Computed values

near-interface O vacancy in polar-face SiO₂/4H-SiC interface model 3, 5.3 Å into the amorphous SiO₂ from interface 1, the Si face (0001) of 4H-SiC against SiO₂, site bonded to 2 Si / HISS (remark: one site in one model; a metastable level in HSE06; the same calculation in HSE06 missed its lab check) / position of the +1/0 charge transition level relative to the valence-band maximum of 4H-SiC 0.36 eV